| Compound | Space group | System | Method | Wire grid's extinction ratio at 248 nm [dB] | Wire grid's transmittance at 248 nm [%] |
|---|---|---|---|---|---|
| InSb2Te | P4/mmm | - | Meep, on r2SCAN+rVV10 | 13.9 | 40 |
| NiSb2O6 | P42/mnm | - | Meep, on r2SCAN with the gap of HSE06 | 7.7 | 75 |
| Hf2Sb3Te | #58 | - | Meep, on r2SCAN+rVV10 | 31.6 | 51 |
| Ag-Sn compound Ag3Sn | #139 | gap: HSE06, wavelength: 248, period: 100, width: 30, height: 150 | Meep, on r2SCAN | 14.6 | 39 |
| trirutile iron tellurate | - | - | Meep, on r2SCAN with the gap of HSE06 | 29.1 | 45 |